Task: estimate the GGA-PBEsol result for LiMgZrAu (F-43m).
Answer: mean electron effective mass 0.36 electron masses

Q: What does r²SCAN give for ordered In₀.₂₅Ga₀.₇₅P (P3m1) (-1.2% biaxial strain in the (10-10) plane)?
A: The lowest optical phonon at the zone centre (negative if imaginary) is 52.24 cm⁻¹.

Task: estimate the GGA-PBEsol result for PtMgSrGe₂ (I4̄m2).
Answer: volume 20.1 Å³ per atom

Task: estimate the HSE result for MoLi₃O₃F₃ (R3) (-2% biaxial strain in the (0001) plane).
Answer: calculated smallest direct gap 5.765 eV

Task: estimate the revTPSS result for MoV (Pm3̄m) (1 + 1 superlattice).
Answer: density of states within about 0.4 eV of the Fermi level 0.838 states/eV per atom, Drude plasma energy (mean over directions) 7.895 eV and resistivity times mean free path, ρλ (mean over directions) 6.070 10⁻¹⁶ Ω m²

Task: estimate the GGA-PBEsol result for SnGe2Te3 (Cm).
Answer: volume 27.9 Å³ per atom

Q: What does GGA-PBEsol give for AlB2-type calcium disilicide?
A: The density of states within about 0.4 eV of the Fermi level is 0.491 states/eV per atom, the Drude plasma energy (mean over directions) is 6.157 eV, the Drude plasma energy (in the basal plane) is 7.025 eV, the resistivity times mean free path, ρλ (mean over directions) is 9.792 10⁻¹⁶ Ω m² and the resistivity times mean free path, ρλ (in the basal plane) is 7.593 10⁻¹⁶ Ω m².

Task: estimate the MS0 result for ZnBaOTe (P6₃mc).
Answer: calculated smallest direct gap 2.291 eV

Task: estimate the r²SCAN result for Ir₄NbMg₃ (P4/mmm).
Answer: volume 15.0 Å³ per atom

Task: estimate the N12-SX result for CuFr₅O₂S (P4/mmm).
Answer: calculated band gap 1.67 eV

Task: estimate the PET-MAD-S 1.6 (machine-learned potential) result for B3PAsSb (P3m1).
Answer: formation energy 0.00 eV per atom

Task: estimate the PET-OMAD-S+D3(BJ) (machine-learned potential) result for ordered Al₂Se₁.₅S₁.₅ (P1).
Answer: formation energy -0.93 eV per atom

Task: estimate the r²SCAN result for ordered Sn₀.₂₅Si₀.₇₅ (P4̄m2) (+1.5% uniaxial strain along [100]).
Answer: lattice constant c 5.719 Å, density 3.572 g/cm³, mean distance to the nearest neighbour 2.443 Å, shortest distance from Si to its first shell of neighbours 2.398 Å, longest distance from Si to its first shell of neighbours 2.572 Å and mean transverse strain -0.315 %

Task: estimate the r2SCAN+D3(BJ)-ATM result for Al2Si2S3O3 (P1).
Answer: mean electronic relative permittivity 4.881 and long-wavelength refractive index (mean over directions) 2.209

Task: estimate the HSE result for ZrAgCuSn (F-43m) (on the lattice of ZrRhCuSn).
Answer: calculated band gap 0.00 eV

Task: estimate the r²SCAN result for Sn₂Pb₂S₃Se (R3̄m) (-3% uniaxial strain along [0001]).
Answer: mean transverse strain 1.035 %

Task: estimate the GGA-PBEsol result for AuNb₆Ta (Pm3̄) (remark: doubtful: the average over energy may be far from the value at the Fermi level itself, and can even change the other way).
Answer: density of states within about 0.2 eV of the Fermi level 1.328 states/eV per atom

Q: What does GGA-PBEsol give for Al₂Ga₃BN₆ (P3m1)?
A: The volume is 10.2 Å³ per atom.

Task: estimate the r²SCAN result for PtAg₂F₆ (R3̄) (+1.5% shear strain between [1-100] and [0001]).
Answer: lowest optical phonon at the zone centre (negative if imaginary) 46.12 cm⁻¹, mean electronic relative permittivity 3.050 and long-wavelength refractive index (mean over directions) 1.746

Task: estimate the r²SCAN result for AlGa₂BN₄ (P4̄2m) (+1.5% biaxial strain in the (001) plane).
Answer: energy relative to the unstrained cell 4.740 meV/atom and mean in-plane stress, positive in tension 5.377 GPa

Task: estimate the GGA-PBEsol result for ScNa₂BO₄ (I4̄).
Answer: lowest optical phonon at the zone centre (negative if imaginary) 125.8 cm⁻¹

Task: estimate the GGA-PBEsol result for MgLi₂GeSe₃S (P1).
Answer: mean electronic relative permittivity 5.259 and long-wavelength refractive index (mean over directions) 2.293

Task: estimate the r2SCAN-L result for molybdenum monocarbide (MoC) (Cmcm) (at 12 GPa).
Answer: density of states within about 0.2 eV of the Fermi level 0.481 states/eV per atom and mean Fermi velocity 5.834 10⁵ m/s

Task: estimate the SevenNet-l3i5 (machine-learned potential) result for Al₂NbTi₅C₄ (P3m1).
Answer: shear modulus (Hill average) 87.37 GPa, Young's modulus (Hill average) 223.3 GPa, elastic constant C11 312.6 GPa, elastic constant C12 115.7 GPa, elastic constant C13 96.59 GPa and elastic constant C33 270.9 GPa

Task: estimate the r²SCAN result for TlNaS (P3m1).
Answer: formation energy -0.81 eV per atom

Q: What does GGA-PBEsol give for ZrAgZn (P-6m2)?
A: The resistivity from phonons at 300 K (in the basal plane) is 87.81 μΩ cm, the resistivity from phonons at 300 K (along c) is 17.21 μΩ cm, the electron-phonon coupling constant λ is 0.593 and the electrons' mean free path at 300 K is 3.686 nm.

Task: estimate the LDA result for AlGa₄P₂Sb₃ (R3m) (on the lattice of Ga4AlP2As3).
Answer: density of states within about 0.2 eV of the Fermi level 0.048 states/eV per atom

Q: What does PBEsol+SOC give for MgHfZn6 (P4/mmm)?
A: The density of states within about 0.2 eV of the Fermi level is 0.497 states/eV per atom.

Q: What does GGA-PBEsol give for CaSr₂Sb₂ (Cmc2₁) (remark: doubtful)?
A: The mean electronic relative permittivity is 9.152, the mean lattice thermal conductivity at 300 K is 0.774 W/(m K), the mean lattice thermal conductivity at 300 K with a single isotope of each element is 0.776 W/(m K) and the long-wavelength refractive index (mean over directions) is 3.025.

Task: estimate the PBEsol+D3 result for AlB₄N₅ (I4̄) (remark: doubtful: it includes the strain energy of another functional's geometry).
Answer: formation energy -1.26 eV per atom

Q: What does GGA-PBEsol give for GaBP₂ (P3m1) (+2% uniaxial strain along [1-100], other dimensions held)?
A: The energy relative to the unstrained cell is 4.034 meV/atom and the uniaxial stress, positive in tension is 4.133 GPa.

Q: What does GGA-PBEsol give for LiZr3 (P63/mmc) (remark: doubtful: the average over energy may be far from the value at the Fermi level itself, and can even change the other way)?
A: The density of states within about 0.2 eV of the Fermi level is 1.272 states/eV per atom.